DFT results

According to r2SCAN meta-GGA, tetragonal radium rhodium phosphide RaRh2P4 (100) (I4/mmm) has an E_surf of 0.75 J/m^2. According to r2SCAN meta-GGA, hexagonal Ca3SbN (10-10) (P63/mmc) has an E_surf of 1.02 J/m^2. According to r2SCAN meta-GGA, tetragonal Fe-Ga compound FeGa (110) (P4/mmm) has an E_surf of 1.45 J/m^2. At the r2SCAN meta-GGA level, tetragonal barium strontium zirconium oxide BaSrZrO4 (001) (P-421m) shows an E_surf of 0.58 J/m^2. According to r2SCAN meta-GGA, trigonal Na2Ca11Mg21Ga2O36 (10-11) (P-3m1) has an E_surf of 2.03 J/m^2. At the r2SCAN meta-GGA level, orthorhombic CaLaSiO3N (121) (Pnma) shows an E_surf of 1.04 J/m^2. At the r2SCAN meta-GGA level, rhombohedral strontium palladium silicide Sr2Pd6Si (11-23) (R-3m) shows an E_surf of 1.22 J/m^2. At the r2SCAN meta-GGA level, the (10-12) surface of Mg6Pd5HfBr36 (P321) shows an E_surf of 0.22 J/m^2. According to r2SCAN meta-GGA, monoclinic Gd8Si4O19 (10-2) (P21) has an E_surf of 0.87 J/m^2. According to r2SCAN+rVV10, a (10-2)-oriented surface of monoclinic tetraarsenic tetrasulfide (As4S4) (C2/c) has an E_surf of 0.19 J/m^2. According to r2SCAN meta-GGA, tetragonal scandium zirconium nitride Sc3ZrN4 (001) (I4/mmm) has an E_surf of 1.48 J/m^2. At the r2SCAN+rVV10 level, orthorhombic cesium calcium aluminum telluride CsCaAlTe3 (010) (Cmcm) shows an E_surf of 0.27 J/m^2.